We ran MACE-MPA-0 (machine-learned potential) on Sr2Zr3O8 (C2/m) and found that its shear modulus (Hill average) is 36.98 GPa, its Young's modulus (Hill average) is 98.57 GPa, its highest zone-centre vibration of the computed cell is 588.8 cm⁻¹, its Poisson's ratio (Hill average) is 0.333, its longitudinal speed of sound in a polycrystal is 5.647 km/s and its transverse speed of sound in a polycrystal is 2.828 km/s.
When Ba2Cu3AgO4 (C2/m) is calculated with MACE-MPA-0 (machine-learned potential), the shear modulus (Hill average) is 16.71 GPa, the Young's modulus (Hill average) is 45.83 GPa, the highest zone-centre vibration of the computed cell is 564.4 cm⁻¹, the energy of mixing from BaCu2O2 and BaAg2O2 in the I41/amd structure is -2.005 meV/atom, the Poisson's ratio (Hill average) is 0.371 and the longitudinal speed of sound in a polycrystal is 3.680 km/s.
We ran PET-OMat-S (machine-learned potential) on IrCo2Al3 (Cmmm) and found that its shear modulus (Hill average) is 100.6 GPa, its Young's modulus (Hill average) is 256.4 GPa, its Poisson's ratio (Hill average) is 0.274, its longitudinal speed of sound in a polycrystal is 6.086 km/s, its transverse speed of sound in a polycrystal is 3.395 km/s and its elastic Debye temperature is 486.2 K.
When Zn4SSe2Te (P3m1) is calculated with Stillinger-Weber (force field), the shear modulus (Hill average) is 34.45 GPa, the Young's modulus (Hill average) is 91.01 GPa, the elastic constant C11 is 151.0 GPa, the elastic constant C12 is 72.43 GPa, the elastic constant C13 is 52.35 GPa and the elastic constant C33 is 117.3 GPa.